Computed values

Within RPBE on r2SCAN+rVV10 geometries, isolated Ru atom on free-standing monolayer 1H-MoS2 with one Nb-for-Mo substitution (remark: not checked against measurements; assumes that the spin changes freely) is found to have a permeation barrier across the sheet, referenced to the landing site of 3.49 eV. isolated Rh atom on substrate-free 1H-MoSe2 single layer with a through-thickness Se divacancy, one Se atom missing from each face at the same lateral site was studied in r2SCAN+rVV10 (remark: not checked against measurements; the saddle is unconfirmed; leaving the opening costs more), where its permeation barrier across the sheet, referenced to the landing site equals 1.43 eV. one F atom on free-standing pristine monolayer h-BN was studied in rev-vdW-DF2 on r2SCAN+rVV10 geometries (remark: r2SCAN+rVV10 missed the one such barrier measured; bonds of the sheet break open; the atom probably desorbs more easily than it passes; partly strain, at r2SCAN+rVV10's lattice constant), where its activation energy for crossing the sheet from the site where it lands equals 5.49 eV. Within HSE06+rVV10 on r2SCAN+rVV10 geometries, one Ir atom on free-standing monolayer h-BN with a four-atom hole (one N and its three neighbours) whose 6 rim atoms each carry one H (remark: not checked against measurements) is found to have a permeation barrier across the sheet, referenced to the landing site of 0.96 eV. lone sodium atom on a free-standing one-layer 1H-NbS2 membrane with one missing S atom in the top face was studied in rev-vdW-DF2 (remark: not checked against measurements), where its through-sheet diffusion barrier from above, starting at the landing site equals 4.27 eV and its bottom-to-top penetration barrier (E_b) from the as-landed adsorbed state equals 4.39 eV. single Cd atom on freestanding pristine hexagonal bilayer SiO2 was studied in RPBE on r2SCAN+rVV10 geometries (remark: not checked against measurements), where its permeation barrier across the sheet, referenced to the landing site equals 2.34 eV. Within RPBE on r2SCAN+rVV10 geometries, one Mn atom on a free-standing octahedral (1T) PtS2 monolayer missing one S atom from its upper face (remark: not checked against measurements; from below, a trap on the path costs more to leave) is found to have a through-sheet diffusion barrier from above, starting at the landing site of 1.89 eV and a bottom-to-top penetration barrier (E_b) from the as-landed adsorbed state of 1.39 eV. a single hydrogen atom on a pristine suspended graphene membrane was studied in RPBE-D3(0) on r2SCAN+rVV10 geometries (remark: r2SCAN+rVV10 missed the one such barrier measured; the atom probably desorbs more easily than it passes; partly strain, at r2SCAN+rVV10's lattice constant), where its activation energy for crossing the sheet from the site where it lands equals 4.21 eV. Within r2SCAN+rVV10, Li/1H-WS2 free-standing monolayer with a four-S vacancy cluster made of two adjacent empty columns (one Li atom) (remark: not checked against measurements; the top is a crossing of two electronic states) is found to have a permeation barrier across the sheet, referenced to the landing site of 3.11 eV. lone ruthenium atom on a free-standing one-layer 1T-HfSe2 membrane with two Se vacancies, one in each face and as near each other as possible was studied in HSE06+rVV10 on r2SCAN+rVV10 geometries (remark: not checked against measurements; the empty opening is metastable; leaving the opening costs more), where its permeation barrier across the sheet, referenced to the landing site equals 1.51 eV. Within r2SCAN+rVV10, lone antimony atom on a free-standing one-layer 1H-WS2 membrane with one missing S atom in the top face (remark: not checked against measurements) is found to have a through-sheet diffusion barrier from above, starting at the landing site of 7.96 eV and a bottom-to-top penetration barrier (E_b) from the as-landed adsorbed state of 5.19 eV. Within HSE06+rVV10 on r2SCAN+rVV10 geometries, one Ag atom on free-standing pristine monolayer 1T-HfSe2 (remark: not checked against measurements; may not be converged) is found to have a permeation barrier across the sheet, referenced to the landing site of 2.68 eV. Within rev-vdW-DF2 on r2SCAN+rVV10 geometries, one Ru atom on free-standing graphene with a six-atom hole (one ring) whose 6 rim atoms each carry one H (remark: not checked against measurements; a lower path may be missing; an electronic state is unsure; a trap on the path costs more to leave) is found to have a permeation barrier across the sheet, referenced to the landing site of 0.90 eV. one Li atom on free-standing graphene with a divacancy rebuilt as three pentagons and three heptagons was studied in rev-vdW-DF2 on r2SCAN+rVV10 geometries (remark: not checked against measurements), where its permeation barrier across the sheet, referenced to the landing site equals 2.86 eV. Within r2SCAN+rVV10, one Rh atom on free-standing pristine monolayer 1H-MoS2, at 4% biaxial tension (remark: not checked against measurements) is found to have a permeation barrier across the sheet, referenced to the landing site of 1.93 eV. Within rev-vdW-DF2 on r2SCAN+rVV10 geometries, isolated Fe atom on a suspended pristine 1T-PtSe2 monolayer (remark: not checked against measurements; may not be converged; a trap on the path costs more to leave) is found to have a permeation barrier across the sheet, referenced to the landing site of 0.11 eV. Within rev-vdW-DF2 on r2SCAN+rVV10 geometries, one W atom on free-standing monolayer 1H-MoS2 with three empty S columns about one ring (remark: not checked against measurements; may not be converged; leaving the opening costs more) is found to have a permeation barrier across the sheet, referenced to the landing site of 2.10 eV. Within r2SCAN+rVV10, one Na atom on free-standing monolayer 1H-MoS2 with a vacancy of one Mo and three of its S neighbours (cut from the upper face) (remark: not checked against measurements) is found to have a through-sheet diffusion barrier from above, starting at the landing site of 1.73 eV and a bottom-to-top penetration barrier (E_b) from the as-landed adsorbed state of 1.74 eV. one K atom on free-standing pristine monolayer 1T-TiS2 was studied in r2SCAN+rVV10 (remark: not checked against measurements), where its permeation barrier across the sheet, referenced to the landing site equals 6.20 eV. lone magnesium atom on a free-standing one-layer InSe membrane with one missing Se atom in the top face was studied in rev-vdW-DF2 on r2SCAN+rVV10 geometries (remark: not checked against measurements; a trap on the path costs more to leave; from below, a trap on the path costs more to leave; leaving the opening costs more), where its through-sheet diffusion barrier from above, starting at the landing site equals 0.64 eV and its bottom-to-top penetration barrier (E_b) from the as-landed adsorbed state equals 0.87 eV. Within RPBE on r2SCAN+rVV10 geometries, individual Nb atom on substrate-free graphene with an isolated C monovacancy (remark: not checked against measurements; leaving the opening costs more) is found to have a permeation barrier across the sheet, referenced to the landing site of 4.05 eV. a single Na adatom on freestanding graphene with a four-atom hole (one C and its three neighbours) passivated by one H per rim atom (6 rim atoms) was studied in r2SCAN+rVV10 (remark: not checked against measurements), where its permeation barrier across the sheet, referenced to the landing site equals 0.64 eV. Within r2SCAN+rVV10, single Ti atom on freestanding monolayer 1H-WS2 with an O_S substitutional defect in the upper face (remark: not checked against measurements; assumes that the spin changes freely) is found to have a through-sheet diffusion barrier from above, starting at the landing site of 3.32 eV and a bottom-to-top penetration barrier (E_b) from the as-landed adsorbed state of 2.46 eV. Within r2SCAN+rVV10, one W atom on free-standing graphene with a Stone-Wales defect (remark: not checked against measurements) is found to have a permeation barrier across the sheet, referenced to the landing site of 3.03 eV. one Zn atom on a free-standing octahedral (1T) SnS2 monolayer missing one S atom from its upper face was studied in HSE06+rVV10 on r2SCAN+rVV10 geometries (remark: not checked against measurements; may not be converged; a trap on the path costs more to leave; from below, a trap on the path costs more to leave), where its through-sheet diffusion barrier from above, starting at the landing site equals 0.29 eV and its bottom-to-top penetration barrier (E_b) from the as-landed adsorbed state equals 0.38 eV. Within rev-vdW-DF2 on r2SCAN+rVV10 geometries, a single H atom on a pristine freestanding hexagonal SiO2 bilayer (remark: r2SCAN+rVV10 missed the one such barrier measured; partly strain, at r2SCAN+rVV10's lattice constant) is found to have an activation energy for crossing the sheet from the site where it lands of 0.05 eV, a transition-state energy E_TS for penetration (isolated-atom reference) of -0.02 eV, a barrier to pass through the sheet from its deepest site of 0.14 eV and an energy relative to ½ H2 (at the transition state for passing through) of 2.40 eV. Zr/1H-MoS2 free-standing monolayer with a four-S vacancy cluster made of two adjacent empty columns (one Zr atom) was studied in rev-vdW-DF2 on r2SCAN+rVV10 geometries (remark: not checked against measurements; a trap on the path costs more to leave; assumes that the spin changes freely; leaving the opening costs more), where its permeation barrier across the sheet, referenced to the landing site equals 2.47 eV. one Pd atom on a free-standing octahedral (1T) PtSe2 monolayer missing one Se atom from its upper face was studied in RPBE on r2SCAN+rVV10 geometries (remark: not checked against measurements), where its through-sheet diffusion barrier from above, starting at the landing site equals 3.14 eV and its bottom-to-top penetration barrier (E_b) from the as-landed adsorbed state equals 1.73 eV. Within r2SCAN+rVV10, single Al atom on freestanding 1H-WS2 monolayer with two adjacent S vacancies in the top S layer (remark: not checked against measurements; assumes that the spin changes freely) is found to have a through-sheet diffusion barrier from above, starting at the landing site of 3.25 eV and a bottom-to-top penetration barrier (E_b) from the as-landed adsorbed state of 2.68 eV. Within rev-vdW-DF2 on r2SCAN+rVV10 geometries, one Mg adatom on unsupported graphene with a double vacancy whose 4 dangling bonds are each capped by one H (remark: not checked against measurements) is found to have a permeation barrier across the sheet, referenced to the landing site of 1.74 eV. Within HSE06+rVV10 on r2SCAN+rVV10 geometries, one Pd atom on free-standing monolayer h-BN with a single B vacancy, at 4% biaxial tension (remark: not checked against measurements; leaving the opening costs more) is found to have a permeation barrier across the sheet, referenced to the landing site of 0.98 eV. isolated Zr atom on substrate-free 1H-MoSe2 single layer with a through-thickness Se divacancy, one Se atom missing from each face at the same lateral site was studied in rev-vdW-DF2 on r2SCAN+rVV10 geometries (remark: not checked against measurements; leaving the opening costs more), where its permeation barrier across the sheet, referenced to the landing site equals 2.30 eV.